Simulation summary

We ran r²SCAN+rVV10 on the nickel gallium sulfide NiGa₂S₄ (space group C2/m) (-4.5% uniaxial deformation along [010]) and found that its highest zone-centre vibration of the computed cell is 457.9 cm⁻¹, its largest spin moment on one atom is 1.391 μB, its energy relative to the unstrained cell is 16.39 meV/atom and its uniaxial stress, positive in tension is -6.151 GPa.